Formula; System; Theory; Remark; Mean ICOHP of the intact back bonds to Mo before the modification (surface Mo bonded to 1 F of the added atoms) [eV]; Mean ICOHP of the intact back bonds to Mo after the modification (surface Mo bonded to 1 F of the added atoms) [eV]
initially clean Mo(110) after adsorption of 7.2 F atoms per nm²; simulation cell with a 0.84 nm² cross-section parallel to the surface; r2SCAN+rVV10; from a provisional projection; -2.27; -2.21